1. In₂CS (R3m): MACE-MPA-0 (machine-learned potential) GH 15.45 GPa, Hill-averaged Young's modulus 38.59 GPa, single-crystal elastic constant C11 88.24 GPa, single-crystal elastic constant C12 32.08 GPa, single-crystal elastic constant C13 2.96 GPa, single-crystal elastic constant C33 27.35 GPa
2. Ga₃V₃N₈ (Pm), neutral nitrogen vacancy defect (site 5 of 8), cell size N_atoms = 28: PBEsol mean outward NN displacement Δr around the defect -0.128 Å, maximum change in position of a host atom 0.154 Å
3. MnP-type PdGe (Pnma), (001) surface, 9.5 Å film: PBE average DOS within approximately ±0.2 eV of the Fermi level 0.520 states/eV per atom
4. AgGaTe₂ (I-42d): PBE computed band gap 0.46 eV [lab value: band gap = 1.31 eV (chalcopyrite, 300 K, direct)]
5. TaMo₂WCN₃ (P3m1): r2SCAN average DOS within approximately ±0.4 eV of the Fermi level 0.300 states/eV per atom, excess enthalpy over a mechanical mixture of P3m1 TaMo₃CN₃ and P3m1 TaW₃CN₃ -14.04 meV per atom
6. Mo₃Ir (P4₂/mmc), ε_biaxial = -1.2%, strain plane (001): PBEsol lattice constant a 4.881 Å, unit-cell edge length c 4.981 Å
7. epsilon-Hf₃N₂: r2SCAN average DOS within approximately ±0.4 eV of the Fermi level 0.299 states/eV per atom
8. Ta₄AlC₃ MAX phase: PBE average DOS within approximately ±0.4 eV of the Fermi level 0.301 states/eV per atom
9. Janus SnSSe (P3m1): PBEsol computed smallest direct gap 1.139 eV
10. sanmartinite (ZnWO₄), (001) surface plane, film thickness 7.5 Å: PBE valence band maximum below the vacuum level 7.54 eV
11. cubic SrTiO3 (Pm-3m), Ta substituting for Ti, 1 in 7: mBJ (remark: doubtful) cell spin magnetic moment 0.384 μ_B, highest spin magnetic moment among all atomic sites 0.060 μ_B
12. LuIn₃ (Pm-3m), (111) surface plane, film thickness 10.4 Å: PET-MAD-S 1.6 (machine-learned potential) specific surface energy 0.80 J m-2
13. Co2Si (Pnma), (010) surface, 3.7 Å film: PBE vacuum work function 4.78 eV
14. TaNb₃C₂N₂ (Pm): r2SCAN average DOS within approximately ±0.4 eV of the Fermi level 0.465 states/eV per atom
15. ScZrTiTaO8 (I-4): r2SCANh computed band gap 4.02 eV
16. W₂MoSi₆ (C222): PBEsol formation enthalpy -0.45 eV atom⁻¹